HSE06 gives ordered Ba₁.₅Sr₀.₅Ag₂Se₃ (Cm) ((100) in-plane biaxial strain of -1.5%) a theoretical smallest valence-to-conduction band gap at the same k-point of 1.975 eV, an E(ε) − E(0) of 3.208 meV/atom and a mean in-plane normal stress in the tension-positive convention of -1.264 GPa. B3LYP predicts that Pb₅SnTe₆ (C2/m) has a theoretical smallest valence-to-conduction band gap at the same k-point of 1.439 eV.